Simulation summary

crystal & symmetry & case & method & remark & surface formation energy [J/m2] \\
\hline
MgAuZn & P4/nmm, no. 129 & (112) surface & r2SCAN meta-GGA & - & 0.87 \\
Mg2PtGa & F-43m, no. 216 & (111) surface & r2SCAN meta-GGA & perhaps lowered by a distortion & 0.77 \\